Formula	Space group	System	Functional	Result
Cu₃AsP₂Cl₂	Fmm2	pressurized to 1.5 GPa	PBE	unit-cell edge length a 6.554 Å; b lattice parameter 8.019 Å; unit-cell edge length c 12.27 Å; volumetric mass density 4.103 g/cm3; nearest-neighbor distance averaged over all atoms 2.296 Å; minimum first-shell distance around As 2.291 Å
InBP₂	R3m	(0001)-plane biaxial strain: -1.2%	PBE	unit-cell edge length a 3.637 Å; unit-cell edge length c 19.01 Å; volumetric mass density 4.290 g/cm3; nearest-neighbor distance averaged over all atoms 2.129 Å; minimum first-shell distance around P 1.943 Å; longest P bond length in the first coordination shell 2.185 Å
Rb2CoTe2O6	C2/m	-	PBE+U	unit-cell edge length a 10.28 Å; b lattice parameter 5.869 Å; unit-cell edge length c 7.447 Å; angle between the a and c axes of the conventional cell 116.6 deg
HgPb2Sn	Cm	at 1.5 GPa	PBEsol	unit-cell edge length a 6.002 Å; b lattice parameter 3.372 Å; unit-cell edge length c 10.69 Å; volumetric mass density 11.40 g/cm3; nearest-neighbor distance averaged over all atoms 3.164 Å; minimum first-shell distance around Pb 3.173 Å